V₂AlC (vanadium aluminium carbide) (#194), Ni_V center
functional: r²SCAN
remark: not checked against measurements
solution energy (against bulk Ni and bulk V): 1.79 eV

AlN (aluminium nitride) (#186), ordered alloy formed by replacing 1 out of every 8 N atoms with Bi, wurtzite, charge-neutral Al₈N₇Bi supercell, space group P3m1, uniaxial tension along [0001], other stress components relaxed
functional: PBEsol
remark: not checked against measurements; earlier instabilities weren't tested
ideal tensile strength (first peak of the true stress): 20.3 GPa
engineering tensile strain at the peak stress: 9.4 %
change in the ideal tensile strength from the pure host's: -50.5 %